bond cleavage in H2O2* yielding OOH* and H* on the (111) facet of Rh after preadsorption of 1.9 C5H4Et per nm² (slab cell with a surface area of 1.57 nm²) was studied in harmonic transition-state theory on rev-vdW-DF2 (remark: this method missed its lab check on clean surfaces' barriers; may be too fast, as any rise to the separated fragments isn't counted; a reactant or product has no intact minimum), where its log10 of the rate constant of the forward reaction in s⁻¹ at 200 °C equals 9.1, its log10 of the rate constant of the forward reaction in s⁻¹ at 300 °C equals 9.7 and its log10 of the rate constant of the forward reaction in s⁻¹ at 400 °C equals 10.2.

Within r²SCAN on HSE06 geometries, the Ru_Ti defect in antiferrodistortive strontium titanate (charge +1, spin 3/2, about C1 symmetry, nucleus: Ti with 6 O at 1.87 to 2.04 Å, 3.93 Å from the atom with the most spin, mean of 3 alike) (remark: hardly checked against measurements for such a metal; some of the distortion may be the host's own; in a test radical the isotropic part was over 25% off the all-electron value) is found to have an A_iso(⁴⁷Ti) of 0.63 MHz and an axial component of the ⁴⁷Ti hyperfine tensor, (A∥ − a_iso)/2 of -0.04 MHz.

The recoil ejection of F from the surface of clean Al(100) surface after addition of 0.8 F/nm² (F recoil perpendicular to and away from the surface, outermost site, 2 F–Al surface bonds, cell area 1.27 nm², 0 K) was studied in RPBE on r²SCAN geometries (remark: the same calculation in r2SCAN missed its lab check on differences between elements' cohesive energies), where its rigid dissociation energy for loss of neutral F (no atoms relaxed) equals 4.84 eV.

Within RPBE on r²SCAN geometries, one impact of a neutral 5 eV H atom on pristine (100) facet of MgO (incident along the normal, on a line that passes 1.09 Å from O at the top and 1.11 Å from Mg at the top, slab at 0 K, at the moment of the greatest force on the projectile) (remark: not checked against measurements; one trajectory, not a mean) is found to have a potential energy change ΔE_pot from the resting slab and far-off projectile of 3.39 eV.

The reaction Si-CH3 + CH3OH → Si-OCH3 + CH4 of one molecule with one Si-CH3 bond in organosilicate glass (SiCOH) with CH3/Si = 1 (Si22C22O33H66 model) (attack on Si bonded to 3 O and 1 C, cleaving one 1.85 Å bond to C that carries 3 H and 1 Si, at 111°, 111° and 112° to that bond, site chosen for low product energy) was studied in PBE0-D3(BJ) on r²SCAN+rVV10 geometries (remark: not checked against measurements; the glass is a bond-switching model), where its initial-state energy (molecule next to the bond) referenced to the free gas and the bare glass equals 0.01 eV.

Within DD-r²SCAN, the Si_Y defect in cubic yttrium oxide (at the Y site with 6 O neighbors (average distance 2.28 Å), spin moment 1 μB in the +2 charge state and 0 μB in the +1 charge state) (remark: the host also self-traps holes; such values missed their lab check) is found to have a vertical emission energy for radiative capture of a hole by the defect in charge state +1 of 0.14 eV and a vertical absorption energy for exciting a valence band electron to the defect at charge +2 of 2.85 eV.

gaseous InF2(OH) (name: difluoro(hydroxo)indium) was studied in binary-encounter-Bethe (BEB) theory on Hartree-Fock orbitals with an ωB97M-V threshold (remark: this method missed its lab check), where its peak electron-impact TICS equals 7.11 Å².

Within r²SCAN molecular dynamics, the recoil ejection of Cl from the surface of reconstructed NH2- and NH-terminated amorphous Si3N4 surface with 3.4 HCl/nm² added (kick along the outward normal to the Cl atom, which has no covalent bonds to the surface and lies 1.36 Å below the highest atom, 1.16 nm² cell at 0 K, one trajectory after a recoil of 5.67 eV) (remark: a learned potential made the glass) is found to have a m(Cl) within the atomic spheres at t = 10.3 fs of 0.00 μB, a m(Cl) within the atomic spheres at t = 19.3 fs of 0.00 μB, a m(Cl) within the atomic spheres at t = 28.3 fs of 0.00 μB, a m(Cl) within the atomic spheres at t = 38.8 fs of 0.00 μB, a m(Cl) within the atomic spheres at t = 49.3 fs of 0.00 μB and a m(Cl) within the atomic spheres at t = 59.8 fs of 0.00 μB.